DFT results

[PBEsol (partly with r2SCAN force constants) + T-matrix and Boltzmann transport] β-SiC, P_Si defect, charge +1, no free-carrier scattering, 1e20 defects/cm³ (remark: the same calculation in r2SCAN missed its lab check on dopants that give free carriers; the defect's scattering is probably a little low): phonon thermal conductivity kph at 300 K for a Casimir length of 20 nm = 36.8 W/(m K), phonon thermal conductivity kph at 300 K for a Casimir length of 100 nm = 109 W/(m K), phonon thermal conductivity kph at 300 K for a Casimir length of 1000 nm = 261 W/(m K)